Calculated properties

## SiH2I2/CoSi2(111) (Si termination, PF3 precoverage 1.8 nm⁻²), in-plane cell area 1.12 nm²
r²SCAN+rVV10//rev-vdW-DF2 results
remark: the same calculation in rev-vdW-DF2 missed its lab check on clean surfaces
Ead (negative = bound): -0.65 eV
coverage-induced change in adsorption energy from the clean surface (positive if weaker): -0.12 eV

## amorphous multicomponent oxide with In, Ga and Zn cations in a mole ratio of 3:1:1, 14 Ga atoms, quenched, defect-free, sample ID 7
LAK on r²SCAN geometries results
remark: such values missed their lab check; a learned potential made the glass
⁷¹Ga C_Q magnitude averaged over all sites: 18.5 MHz
mean abs(C_Q) of ⁷¹Ga (6 sites, Ga–O CN = 4): 19.3 MHz
mean abs(C_Q) of ⁷¹Ga (8 sites, Ga–O CN = 5): 17.9 MHz